When a surface Zr atom (bonded to 6 O, and to N of the adsorbate; 1.6 Å below the adsorbate-free surface's top heavy atom) beside intact adsorbed imidazole on (1̄11)-oriented monoclinic ZrO₂ after surface hydroxylation (4.5 × 10¹⁴ OH/cm² in bridging sites) (adsorbed at a surface density of 0.75 × 10¹⁴ per cm²) is calculated with PBEsol ΔSCF on r2SCAN+rVV10 geometries (remark: its lab check passed, but had no case like this; its calibration, in a metal, may not carry over; less sure for a transition metal in a compound), the core-level Zr 3d5/2 binding energy (from the vacuum level of the adsorbate-free surface, calibrated to one measured line) is 185.54 eV.